Calculated properties

Within r²SCAN+U, Fr3CoF7 (Pbam) is found to have a site-resolved magnetic moment (Co) of 0.92 μ_B.
EuIr2Ge2 (I4/mmm) was studied in DFT (r2SCAN), where its site-resolved magnetic moment (Eu) equals 6.76 μ_B.
Within r²SCAN+U+rVV10, Rb2CuMnCl5 (Cmc21) is found to have a site-resolved magnetic moment (Mn) of 4.45 μ_B.
CrFe2Zn (Cmmm) was studied in DFT (r2SCAN), where its site-resolved magnetic moment (Cr) equals -0.39 μ_B, its site-resolved magnetic moment (Fe) equals 2.65 μ_B and its site-resolved magnetic moment (Zn) equals -0.05 μ_B.
Within DFT (r2SCAN), Zr2VAl (P4/mmm) is found to have a site-resolved magnetic moment (Zr) of -0.09 μ_B and a site-resolved magnetic moment (V) of 1.95 μ_B.
ScNiRhGa (F-43m) was studied in DFT (r2SCAN), where its site-resolved magnetic moment (Ni) equals 0.43 μ_B and its site-resolved magnetic moment (Rh) equals 0.23 μ_B.
Within DFT (r2SCAN), BaVSe2S (Amm2) is found to have a site-resolved magnetic moment (V) of 1.30 μ_B and a site-resolved magnetic moment (S) of -0.12 μ_B.
EuLuAgTe3 (Cmcm) was studied in r²SCAN+rVV10, where its site-resolved magnetic moment (Eu) equals 6.93 μ_B.